DFT results

Calculations on gaseous CH2FCH=CH2⁺ (doublet, cation of: 3-fluoropropene) with ωB97X-D3(BJ) yield a least positive Hirshfeld charge on one CH2 group of 0.33 e, a most positive Hirshfeld charge on one CH2 group of 0.43 e, a Hirshfeld charge on the CH group of 0.28 e, a Hirshfeld charge on the F atom of -0.04 e, a lowest Hirshfeld spin population on one CH2 group of 0.13 and a highest Hirshfeld spin population on one CH2 group of 0.53.
Calculations on w-Al₀.₈₃₃Ga₀.₁₆₇N with a 180° domain wall on (101̄0) (IDB* zigzag wall, one random alloy configuration, 216-site supercell) with PBEsol on r2SCAN+rVV10 geometries (remark: not checked against measurements) yield a wall energy of 266 mJ/m² and a mean barrier for the wall to move one step, held flat of 517 mJ/m².
With optB88-vdW//r2SCAN+rVV10, we obtain for the reaction N-H* + MoO2Cl2 → N-MoO2Cl* + HCl at a full inhibitor layer of butylamine (bound by BuNH2 → C4H11N*; 1.7 per nm²) on NH₂/NH-terminated amorphous Si₃N₄ (4.3 NH₂/nm², 4.3 NH/nm²) (in-plane cell area 1.16 nm²) (remark: not checked against measurements; an unconfirmed saddle; its edge-sharing tetrahedra may be unusually reactive; one patch of a glass that a learned potential made; the slab has a lower form) a transition-state energy (relative to the separated reactants) of -1.34 eV and an activation barrier (from the adsorbed state) of 0.51 eV.
Calculations on the 180° ferroelectric domain wall parallel to (010) in the polar orthorhombic (Pca2_1) phase of ZrO₂ (with the tetragonal pattern reversed and the polar layers in register, which is locally Pbca, strained across the polar axis by -3% along a and 0% along b) with r2SCAN+rVV10 yield a mean bond length of Zr (inside a domain) of 2.146 Å, a mean bond length of Zr (at the wall) of 2.144 Å and a mean bond length of Zr (at the moving wall's transition state) of 2.179 Å.
Calculations on OC(O)C(O)CC(O)O* → OC(O)CC(O)CO* + O* on Cu(111) with harmonic transition-state theory on rev-vdW-DF2 (remark: this method missed its lab check on barriers; a lower path, on which other bonds change too, may exist) yield a log10 of the forward rate constant in s⁻¹ (200 °C) of -0.8, a log10 of the forward rate constant in s⁻¹ (300 °C) of 1.7, a log10 of the forward rate constant in s⁻¹ (400 °C) of 3.4 and a log10 of the backward rate constant in s⁻¹ (300 °C, per site at unit coverages) of 8.5.
Calculations on loss of neutral OH on electron ionization of gas-phase Lu(OH) to leave Lu⁺ and 2 free electrons with ωB97M-V//ωB97X-D3(BJ) (remark: not checked against measurements) yield a thermochemical threshold energy at 0 K of 11.27 eV.
With B2GP-PLYP-D3(BJ)//ωB97X-D3(BJ), we obtain for the gas-phase dissociation CH2OMe → OCH3 + CH2 (parent molecule: methoxymethyl radical) (remark: not checked against measurements) a bond dissociation energy at 0 K of 4.12 eV.
Calculations on the reaction Si-O + NH3 → Si-NH2 + H-O of one molecule with one Si-O bond in Si₄O₅N₂ (amorphous) (for one 1.65 Å Si–O bond selected for low transition-state energy, attacked Si coordinated by 2 O and 2 N, leaving O by 2 Si, Si–O–Si angle 91°) with PBE0-D3(BJ) on r2SCAN+rVV10 geometries (remark: not checked against measurements; a learned potential made the glass) yield an energy of the molecule beside the bond before it reacts (relative to the free gas and the empty glass) of -0.47 eV.
With LAK ΔSCF on r2SCAN geometries, we obtain for an N atom (bonded to 5 Ti at 2.07 to 2.20 Å; in the electrode's outer plane) in a stack of amorphous Al2O3 between TiN(001) electrodes with 5.2 more O per nm² (remark: atoms' shifts narrowly missed their lab check; one small model of the interface; the stack has a lower, rebuilt form) a core-level N 1s binding energy (from the Fermi level, calibrated to one measured line) of 396.35 eV and a core-level N 1s binding-energy shift (relative to the mean line inside the electrode) of -0.88 eV.
Calculations on a free pair of neutral carbon and chromium atoms (most stable electronic state found, E = 0 for the dissociated atoms) with scalar-relativistic r2SCAN (remark: not checked against measurements) yield an interaction energy (0.8 Å apart) of 54.64 eV, an interaction energy (0.9 Å apart) of 29.33 eV, an interaction energy (1 Å apart) of 15.11 eV, an interaction energy (1.1 Å apart) of 6.966 eV, an interaction energy (1.2 Å apart) of 2.199 eV and an interaction energy (1.3 Å apart) of -0.551 eV.
With DLPNO-CCSD(T)/CBS//B3LYP-D4 plus ωB97M-V/SMD solvation with no outer waters, we obtain for the aqueous equilibrium [Pb(NH2OH)(H2O)5]²⁺ + NH2OH ⇌ [Pb(NH2OH)2(H2O)3]²⁺ + 2 H2O (ligand, in any protonation state: hydroxylamine) (remark: the same calculation in ωB97M-V/SMD missed its lab check; the method's mean absolute error on like measurements is 9.5 log units) a log10 of the binding constant at 25 °C of 3.5.
Calculations on Ba₅Ga₅Pb (P6̄m2) (r2SCAN lattice parameters and atomic positions) with r2SCAN + SOC + Boltzmann transport with a constant mean free path (remark: not checked against measurements) yield a transverse orbital magnetoresistance Δρ/ρ (averaged over three axes, with field times mean free path at 100 T nm) of 1.4 %, a transverse orbital magnetoresistance Δρ/ρ (averaged over three axes, with field times mean free path at 1000 T nm) of 42 %, a longitudinal orbital magnetoresistance Δρ/ρ (averaged over three axes, with field times mean free path at 100 T nm) of 0.50 % and a longitudinal orbital magnetoresistance Δρ/ρ (averaged over three axes, with field times mean free path at 1000 T nm) of 10 %.
With r2SCAN+rVV10, we obtain for the reaction Si-C + NH3 → Si-NH2 + H-C of one molecule with one Si-C bond in a-SiCN:H with 39 at.% H (modeled as Si₃₆N₂₂C₂₈H₅₄) (one reaction site picked for a low-lying product, bond length 1.89 Å, first shell of the attacked Si: 1 H, 1 N and 2 C, of the leaving C: 1 H and 3 Si at 90°, 110° and 146° to the bond) (remark: this method missed its lab check on reaction energies; the glass is a bond-switching model) a free energy of reaction (each gas at 1 bar, 25 °C) of -1.08 eV, a free energy of reaction (each gas at 1 bar, 400 °C) of -0.51 eV and a free energy of reaction (each gas at 1 bar, 900 °C) of 0.20 eV.
With r2SCAN-D4//ωB97X-D3(BJ), we obtain for the gas-phase dissociative electron attachment e⁻ + RhCp2 → RhCp + Cp⁻ (remark: not checked against measurements) a thermochemical threshold energy at 0 K of 2.16 eV.
With r2SCAN meta-GGA, we obtain for Si-doped polar orthorhombic Hf₀.₅Zr₀.₅O₂ (Pca2₁) with Si on 6.25% of cation sites (polar-phase (001) in-plane lattice, ε_∥ = -1%, this phase in its lowest-energy epitaxial orientation, single quasirandom Hf₁₅Zr₁₅Si₂O₆₄ supercell) (remark: not checked against measurements; the monoclinic phase is strongly distorted) an energy relative to the monoclinic film of 34.7 meV per formula unit.
With rev-vdW-DF2, we obtain for Ti in place of one Co atom 3.8 Å below the Si-terminated CoSi2(111) surface (remark: this method missed its lab check on pure metals; the thin clean slab is slightly more stable with its upper planes slid; metastable, as the impurity lies lower away from the site) a substitution energy (Ti taken from solid Ti, Co returned to ferromagnetic solid Co) of 1.67 eV.
Calculations on a regular Ga-O bond near the interface of Al2O3 on GaN(0001) (0.1 Å into the amorphous Al2O3 from interface 1, the Ga face, (0001), of GaN against Al2O3, total charge 0, reaction: Ga-O + H2 → Ga-H + H-O) with r2SCAN + harmonic transition-state theory (remark: one path at one site in one model; only H's modes are counted; no tunnelling; not checked against measurements) yield a kinetic isotope effect on the forward rate, hydrogen over deuterium (at 125 °C) of 2.3, a kinetic isotope effect on the forward rate, hydrogen over deuterium (at 400 °C) of 2.1, a kinetic isotope effect on the reverse rate, hydrogen over deuterium (at 125 °C) of 2.7 and a kinetic isotope effect on the reverse rate, hydrogen over deuterium (at 400 °C) of 1.9.
With r2SCAN + Boltzmann transport, we obtain for Si-terminated fluorite NiSi2(111) roughened by 0.75 monolayer of its own atoms on random lattice sites (mean (n = 2), as-cut d_12 = 0.78 Å from top layer to next (Ni) layer, surface cell A = 151 Å²) (remark: this method missed its lab check on pure metals) a diffuseness 1 - p of electron scattering (share of drift momentum lost, 0 if specular) of 0.726 and an added resistivity times thickness per surface of a thick film of 22.00 μΩ cm nm.
With scalar-relativistic MP2, we obtain for a free pair of neutral argon and rhodium atoms (lowest electronic state found, head-on collision, vs. center-of-mass energy) (remark: not checked against measurements) a distance of closest approach (at 1000 eV) of 0.567 Å and a distance of closest approach (at 3000 eV) of 0.3876 Å.
With HSE06 hybrid DFT, we obtain for a H interstitial (Hᵢ) in wurtzite GaN (P6₃mc) (charge 0, spin 1/2, about C3v symmetry, nucleus: Ga with 4 N at 1.94 to 1.95 Å, 4.06 Å from the atom with the most spin, mean of 3 alike) (remark: this charge is never the stable one; the isotropic part lacks core polarization) an isotropic ⁶⁹Ga hyperfine coupling a of 78.9 MHz and an axial ⁶⁹Ga hyperfine coupling b (A∥ = a + 2b) of 6.79 MHz.
Calculations on an O atom (of a hydroxyl; neighbours Zn at 2.09 Å (which has 4 O), Zn at 2.11 Å (4 O), In at 2.26 Å (6 O); H at 0.975 Å; 0.98 Å from the defect) at interstitial H (charge +1; as a hydroxyl; nearest metals Zn at 2.4 Å, In at 2.5 Å, Zn at 2.6 Å, Ga at 3.3 Å and Ga at 3.7 Å) in amorphous InGaZnO4 of low density (4.75 g/cm³) with r2SCAN ΔSCF (remark: a learned potential made the glass; without the cell's charged background, about 0.2 eV higher per unit of positive charge) yield a core-level O 1s binding-energy shift (relative to its element's mean in the defect-free film) of 1.52 eV.
Calculations on a single Mo adatom on one layer of pseudomorphic Au on W(110) with DFT (PBEsol) (remark: the same calculation in r2SCAN+rVV10 missed its lab check on metal adatoms; the added element's arrangement is assumed) yield an adsorption energy from the free atom (negative if bound) of -3.154 eV.
With HSE06 hybrid DFT, we obtain for wurtzite AlN with Zn on 12.5% of the cation sites and Hf on 12.5% of the cation sites (stress-free, one quasi-random Al36Zn6Hf6N48 cell) (remark: the same calculation in r2SCAN+rVV10 missed its lab check) an electromechanical coupling kt² of 13.2 %.
Calculations on the aqueous [Au(C₃H₄N₂)(OH)(H₂O)₂]²⁺ ion (square planar, singlet, ligand bound by 1 ring N, protonated at ring N; ligand, in any protonation state: pyrazole) with B3LYP-D4/C-PCM with no outer waters yield a O-H bond length of the most positive H of 0.979 Å, a zero-point energy of 365.7 kJ/mol and a coordination number of Au of 4.